Simulation summary

[HSE06-D3(BJ)//r2SCAN+rVV10] monoclinic ZrO₂(-111), hydroxylated (4.5 bridging OH per nm²), reaction Ru(dmbd)(CO)3 → Ru(dmbd)(CO)2* + CO (Ru(dmbd)(CO)3 = tricarbonyl(2,3-dimethylbutadiene)ruthenium), supercell area of 1.33 nm² (remark: r2SCAN+rVV10 missed its lab check on barriers): transition-state energy relative to the adsorbed state = 1.57 eV, transition-state level, with the zero of energy at the separated reactants = 0.45 eV
[ωB97M-V//r2SCAN+rVV10 with a CCSD(T) cluster correction] α-cristobalite SiO2(101) with 4.9 single silanols per nm², reaction O-SiH(NMe2)2* + H2O2 → O-Si(NMe2)2(OH)* + H2O (oxidant's insertion; following O-H* + SiH(NMe2)3 → O-SiH(NMe2)2* + HNMe2; the grafted Si is bonded to one O of the surface), 1.63 nm² cell (remark: not checked against measurements): forward reaction barrier from the adsorbed state = 1.34 eV, ΔE‡ measured from the infinitely separated reactants = 0.60 eV, reverse activation energy from the adsorbed products = 6.04 eV
[rev-vdW-DF2//r2SCAN+rVV10] bare TiN(100) facet, reaction RuO4 → RuO3* + O* (dissociative adsorption), surface supercell of 1.16 nm² (remark: r2SCAN+rVV10 missed its lab check on barriers; a higher saddle may lie on the way; other bonds change too; the saddle covers only a later part of the step): forward barrier from the beginning of the reaction path = 1.69 eV, ΔE‡ measured from the infinitely separated reactants = -5.60 eV, barrier for the reverse reaction = 0.77 eV
[HSE06-D3(BJ)//r2SCAN+rVV10] (2×1) Si(100) with Cl on every dimer atom, one each, etch step (*Si)SiCl3 + *Si-Cl → *Si-*Si + SiCl4(g), where the two that stay were already bonded before the step (SiCl4 leaving, with a neighbour's Cl; once the site has reacted with 2 HCl), cell area 1.18 nm² (remark: r2SCAN+rVV10 missed its lab check on barriers; includes the strain of a crowded layer): kinetic barrier = 1.56 eV, reverse activation energy from the adsorbed products = 0.74 eV
[rev-vdW-DF2//r2SCAN+rVV10] (0001) surface of β-Si₃N₄ covered by 6.0 NH₂ and 6.0 NH per nm², reaction N-H* + N-Hf(NEtMe)3* → (N)2Hf(NEtMe)2* + HNEtMe (later ligand exchange; following N-H* + Hf(NEtMe)4 → N-Hf(NEtMe)3* + HNEtMe; the grafted Hf is bonded to one NH and one NH2 of the surface), surface supercell of 1.50 nm² (remark: r2SCAN+rVV10 missed its lab check on barriers): ΔE‡ = 0.63 eV, reverse activation energy from the adsorbed products = 0.62 eV
[rev-vdW-DF2//r2SCAN+rVV10] a-TiO₂ (4.1 OH nm⁻²) with adsorbed Mo(CO)₅ formed from Mo(CO)₆ by release of CO, reaction Mo(CO)5* + H2 → Mo(CO)5(H2) (which leaves the surface), supercell area of 1.46 nm² (remark: not checked against measurements; one patch of a glass that a learned potential made): transition-state energy relative to the adsorbed state = 0.70 eV, transition-state level, with the zero of energy at the separated reactants = 0.64 eV, ΔE_rxn (separated reactants → adsorbed products) = 0.13 eV, energy of the separated products relative to the separated reactants = 0.69 eV, energy cost of desorbing the volatile by-product = 0.55 eV
[r2SCAN+rVV10] hydrogen-passivated Si₀.₅Ge₀.₅(100)-(2×1) surface with a single H on every dimer atom, reaction Ge-H* + SiHCl3 → Ge-SiHCl2* + HCl, supercell area of 1.22 nm² (remark: this method missed its lab check on barriers; one random arrangement of the alloy; other bonds change too): transition-state energy relative to the adsorbed state = 1.75 eV, transition-state level, with the zero of energy at the separated reactants = 1.44 eV
[ωB97M-V//r2SCAN+rVV10] a-Al₂O₃ (7.2 OH/nm²), reaction Ta(NMe2)5 → Ta(NMe2)4* + NMe2* (Ta(NMe2)5 = pentakis(dimethylamido)tantalum), supercell area of 1.11 nm² (remark: r2SCAN+rVV10 missed its lab check on barriers; a higher saddle may lie on the way; a lower path may exist; crowded by its periodic images; includes a rearrangement of the surface; one patch of a glass that a learned potential made; other bonds change too; the slab has a lower form): transition-state energy relative to the adsorbed state = 3.01 eV